Calculated properties

When H interstitial close to the Si(001)/Si$_2$N$_2$O interface (8.4 Å into the Si from interface 1, bonded to 2 Si at charge +1, bonded to 1 Si at charge -1) is calculated with HSE (remark: one site in one model), the net spin moment (charge state -1) is 0.00 μB, the length of the H atom's shortest bond, to Si (charge state -1) is 1.676 Å and the intrinsic atomic orbital (IAO) charge of the H atom (charge state -1) is -0.24 e.
When one Si atom on free-standing graphene with a single C vacancy whose 3 rim atoms are replaced by N (at the transition state for passing through) is calculated with r2SCAN+rVV10, the net spin moment is 1 μB.
We ran HSE on V_O near the amorphous-Al$_2$O$_3$/ZnO(11-20) interface (2.3 Å into the amorphous Al2O3 from interface 2, at a site bonded to 3 Al) (remark: one site in one model) and found that its net spin moment (charge state +2) is 0.00 μB and its shortest distance across the vacancy, Al-Al (charge state +2) is 3.27 Å.
We ran HSE on interstitial O near the interface of HfO2 on Si(001) (0.6 Å into the Si from interface 2, the lower (001) face of Si against HfO2, bonded to 2 Si at charge 0, bonded to 1 Hf + 1 Si at charge -2) (remark: one site in one model; its rebonding leaves an atom further out short of a bond; its depth differs with its charge) and found that its net spin moment (charge state -2) is 0.00 μB, its length of the O atom's shortest bond, to Si (charge state -2) is 1.638 Å and its intrinsic atomic orbital (IAO) charge of the O atom (charge state -2) is -0.86 e.
We ran HSE on interstitial hydrogen near the Si(001)/SiO$_2$ interface (model 2) (1.1 Å into the Si from interface 1, bonded to 2 Si at charge +1, bonded to 1 Si at charge -1) (remark: one site in one model) and found that its net spin moment (charge state +1) is 0.00 μB, its length of the H atom's shortest bond, to Si (charge state +1) is 1.625 Å and its intrinsic atomic orbital (IAO) charge of the H atom (charge state +1) is -0.15 e.
When an O vacancy near the interface of HfO2/SiO2 on Si(001) (model 2) (1.0 Å into the amorphous SiO2 from interface 3, the second interface of SiO2 with HfO2, at a site bonded to 2 Si) is calculated with HSE (remark: one site in one model), the net spin moment (charge state +1) is 1 μB, the shortest distance across the vacancy, Si-Si (charge state +1) is 3.44 Å and the largest Hirshfeld spin of one atom, on Si (charge state +1) is 0.61 μB.
When hafnium on the silicon site near the interface of o-Hf$_{0.5}$Zr$_{0.5}$O$_2$(100) on a-SiO$_2$ (1.0 Å into the amorphous SiO2 from interface 2, at a site bonded to 5 O) is calculated with HSE (remark: one site in one model), the net spin moment (charge state +1) is 1 μB, the length of the Hf atom's shortest bond, to O (charge state +1) is 1.984 Å, the intrinsic atomic orbital (IAO) charge of the Hf atom (charge state +1) is 1.59 e and the largest Hirshfeld spin of one atom, on O (charge state +1) is 0.81 μB.
When vacant P site near the interface of pseudomorphic In$_{0.5}$Ga$_{0.5}$P on GaAs(001) (6.3 Å into the In0.5Ga0.5P from interface 1, at a site bonded to 2 Ga + 2 In) is calculated with HSE (remark: one site in one model), the net spin moment (charge state +1) is 0.00 μB and the shortest distance across the vacancy, In-In (charge state +1) is 3.05 Å.
We ran HSE on C at an interstitial site near the interface between (0001)-oriented 4H-SiC and its Al$_2$O$_3$ overlayer (0.6 Å into the amorphous Al2O3 from interface 2, the C face, (000-1), of 4H-SiC against Al2O3, bonded to 1 C + 1 O at charge +2, bonded to 1 Al + 1 C + 1 O at charge -4) (remark: one site in one model) and found that its net spin moment (charge state -1) is 1 μB, its length of the C atom's shortest bond, to O (charge state -1) is 1.334 Å, its intrinsic atomic orbital (IAO) charge of the C atom (charge state -1) is 0.31 e and its largest Hirshfeld spin of one atom, on C (charge state -1) is 0.50 μB.
We ran HSE on near-interface Ga_Hf in an a-HfO$_2$/a-In$_3$GaZn$_2$O$_8$ stack (5.8 Å into the amorphous HfO2 from interface 2, at a site bonded to 6 O) (remark: one site in one model) and found that its net spin moment (charge state 0) is 1 μB, its length of the Ga atom's shortest bond, to O (charge state 0) is 1.867 Å, its intrinsic atomic orbital (IAO) charge of the Ga atom (charge state 0) is 1.05 e and its largest Hirshfeld spin of one atom, on O (charge state 0) is 0.79 μB.
When a missing oxygen atom with 2 added fluorine atoms near the GaN(0001)/Al$_2$O$_3$ interface (1.1 Å into the amorphous Al2O3 from interface 2, the N face, (000-1), of GaN against Al2O3) is calculated with HSE (remark: one site in one model), the net spin moment (charge state 0) is 0.00 μB.
When an O vacancy with added H near the interface of amorphous HfO2 on amorphous SiO2 (2.7 Å into the amorphous HfO2 from interface 1) is calculated with HSE (remark: one site in one model), the net spin moment (charge state 0) is 1 μB, the length of the H atom's shortest bond, to Hf (charge state 0) is 2.102 Å, the intrinsic atomic orbital (IAO) charge of the H atom (charge state 0) is -0.38 e and the largest Hirshfeld spin of one atom, on Hf (charge state 0) is 0.41 μB.
When a Ge dangling bond (backed by two Ge and one Si) with added SH near the interface of SiO2 on relaxed Si0.25Ge0.75(001) (0.5 Å into the Si0.25Ge0.75 from interface 2) is calculated with HSE (remark: one site in one model; the passivant also bonds to other atoms; its depth differs with its charge), the net spin moment (charge state +2) is 0.00 μB.
When F on N's site with added H near the interface of Si3N4 on the polar faces of GaN (6.1 Å into the GaN from interface 1, the Ga face, (0001), of GaN against Si3N4) is calculated with HSE (remark: one site in one model), the net spin moment (charge state +1) is 0.00 μB.
We ran HSE on an O vacancy near the Al$_2$O$_3$/In-terminated InAs(001) interface (3.2 Å into the amorphous Al2O3 from interface 2, the lower cation-terminated (001) face of InAs against Al2O3, at a site bonded to 3 Al) (remark: one site in one model) and found that its net spin moment (charge state 0) is 0.00 μB and its shortest distance across the vacancy, Al-Al (charge state 0) is 2.68 Å.
When missing O atom with F added, near the boundary of amorphous ZrO$_2$ on amorphous Al$_2$O$_3$ (0.1 Å into the amorphous Al2O3 from interface 1) is calculated with HSE (remark: one site in one model), the net spin moment (charge state +3) is 0.00 μB, the length of the F atom's shortest bond, to Al (charge state +3) is 1.816 Å and the intrinsic atomic orbital (IAO) charge of the F atom (charge state +3) is -0.51 e.
When N on O's site with added H near the interface of amorphous SiO$_2$ on amorphous InGaZnO$_4$ (model 2) (6.4 Å into the amorphous InGaZnO4 from interface 1) is calculated with HSE (remark: one site in one model), the net spin moment (charge state +2) is 0.00 μB.
We ran HSE on an O vacancy near the interface of SiO2 on Ge(001) (0.7 Å into the amorphous SiO2 from interface 2, at a site bonded to 1 Ge + 1 Si) (remark: one site in one model) and found that its net spin moment (charge state 0) is 0.00 μB and its shortest distance across the vacancy, Si-Ge (charge state 0) is 2.48 Å.
When V_O+H near the SiO$_2$/4H-SiC polar-face interfaces (2.6 Å into the amorphous SiO2 from interface 1, the Si face, (0001), of 4H-SiC against SiO2) is calculated with HSE (remark: one site in one model; the passivant doesn't stay bonded at the defect), the net spin moment (charge state 0) is 1 μB, the length of the H atom's shortest bond, to Si (charge state 0) is 1.486 Å, the intrinsic atomic orbital (IAO) charge of the H atom (charge state 0) is -0.13 e and the largest Hirshfeld spin of one atom, on C (charge state 0) is 0.65 μB.
We ran HSE on missing O atom with H added, near the boundary of amorphous La$_2$O$_3$ on amorphous SiO$_2$ (1.6 Å into the amorphous SiO2 from interface 1) (remark: one site in one model) and found that its net spin moment (charge state 0) is 1 μB, its length of the H atom's shortest bond, to Si (charge state 0) is 1.470 Å, its intrinsic atomic orbital (IAO) charge of the H atom (charge state 0) is -0.17 e and its largest Hirshfeld spin of one atom, on Si (charge state 0) is 0.49 μB.
When a Ge vacancy near the interface of SiO2 on Si0.75Ge0.25(001) strained to Si (4.7 Å into the Si0.75Ge0.25 from interface 2, at a site bonded to 1 Ge + 3 Si) is calculated with HSE (remark: one site in one model), the net spin moment (charge state 0) is 0.00 μB and the shortest distance across the vacancy, Si-Ge (charge state 0) is 2.88 Å.
When interstitial H near SiO$_2$ on polar Al$_{0.25}$Ga$_{0.75}$N faces (1.0 Å into the amorphous SiO2 from interface 1, the metal face, (0001), of Al0.25Ga0.75N against SiO2, bonded to 1 O at charge +1, bonded to 1 Ga at charge -1) is calculated with HSE (remark: one site in one model; the H stays a proton, with its electrons on the stack's own atoms), the net spin moment (charge state 0) is 1 μB, the length of the H atom's shortest bond, to O (charge state 0) is 1.049 Å, the intrinsic atomic orbital (IAO) charge of the H atom (charge state 0) is 0.39 e and the largest Hirshfeld spin of one atom, on Ga (charge state 0) is 0.55 μB.
When N on Te's site beside N on Te's site in the same plane in free-standing monolayer 2H-MoTe2 is calculated with HSE (remark: such sites, shapes and spins missed their lab check), the net spin moment (charge +1) is 1 μB, the net spin moment (charge 0) is 0.0 μB, the net spin moment (charge -1) is 1 μB and the net spin moment (charge -2) is 0.0 μB.
When interstitial H near SiO$_2$ on Si-strained Si$_{0.5}$Ge$_{0.5}$(001) (0.6 Å into the amorphous SiO2 from interface 1, bonded to 2 Si at charge +1, bonded to 1 Si at charge -1) is calculated with HSE (remark: one site in one model), the net spin moment (charge state +1) is 0.00 μB, the length of the H atom's shortest bond, to Si (charge state +1) is 1.599 Å and the intrinsic atomic orbital (IAO) charge of the H atom (charge state +1) is -0.13 e.
We ran HSE on N-vacancy defect near the interface between Si$_3$N$_4$ and Si(111) (3.2 Å into the amorphous Si3N4 from interface 1, at a site bonded to 3 Si) (remark: one site in one model) and found that its net spin moment (charge state 0) is 1 μB, its shortest distance across the vacancy, Si-Si (charge state 0) is 2.53 Å and its largest Hirshfeld spin of one atom, on Si (charge state 0) is 0.41 μB.
We ran HSE on vacant N site near the boundary between Al$_2$SiO$_5$ and GaN(0001) (6.1 Å into the GaN from interface 2, the N face, (000-1), of GaN against Al2SiO5, at a site bonded to 4 Ga) (remark: one site in one model) and found that its net spin moment (charge state -1) is 0.00 μB and its shortest distance across the vacancy, Ga-Ga (charge state -1) is 2.65 Å.
When interstitial O near the interface of orthorhombic Hf0.5Zr0.5O2(100) on amorphous Al2O3 (2.4 Å into the amorphous Al2O3 from interface 1, bonded to 4 Al at charge 0, bonded to 3 Al at charge -2) is calculated with HSE (remark: one site in one model), the net spin moment (charge state -2) is 0.00 μB, the length of the O atom's shortest bond, to Al (charge state -2) is 1.735 Å and the intrinsic atomic orbital (IAO) charge of the O atom (charge state -2) is -0.92 e.
When a defect-free freestanding 1H-WS$_2$ monolayer with one Br atom on it (at the transition state for passing through) is calculated with HSE06-D3(BJ) on r2SCAN+rVV10 geometries (remark: bonds of the sheet break open; new bonds form within the sheet), the net spin moment is 1 μB and the calculated gap between the filled and empty levels at Γ (in a periodic sheet of 81 atoms) is 0.62 eV.
We ran HSE on As_Se in free-standing monolayer 1T-HfSe$_2$ (remark: such sites, shapes and spins missed their lab check) and found that its net spin moment (charge -1) is 0.0 μB, its distance from the As atom to its nearest neighbour, Hf (charge -1) is 2.60 Å and its Bader charge of the As atom (charge -1) is -1.24 e.
When a V_O–N pair near the HfO$_2$/GaN(0001) heterointerface (0.8 Å into the amorphous HfO2 from interface 1, the Ga face, (0001), of GaN against HfO2) is calculated with HSE (remark: one site in one model), the net spin moment (charge state +1) is 0.00 μB, the length of the N atom's shortest bond, to O (charge state +1) is 1.459 Å and the intrinsic atomic orbital (IAO) charge of the N atom (charge state +1) is -0.52 e.
When interstitial O near the interface of ZrO2/SiO2 on Si(001) (2.3 Å into the amorphous SiO2 from interface 3, the second interface of SiO2 with ZrO2, bonded to 1 O + 1 Si at charge 0) is calculated with HSE (remark: one site in one model), the net spin moment (charge state 0) is 0.00 μB, the length of the O atom's shortest bond, to O (charge state 0) is 1.427 Å and the intrinsic atomic orbital (IAO) charge of the O atom (charge state 0) is -0.48 e.
We ran HSE06+D3(BJ) on H at an interstitial site near the interface between the MoS$_2$ monolayer and its amorphous SiO$_2$ overlayer (0.4 Å into the monolayer MoS2 from interface 1, bonded to 1 O at charge +1, bonded to 1 S at charge -1) (remark: one site in one model) and found that its net spin moment (charge state -1) is 0.00 μB, its length of the H atom's shortest bond, to S (charge state -1) is 1.396 Å and its intrinsic atomic orbital (IAO) charge of the H atom (charge state -1) is 0.02 e.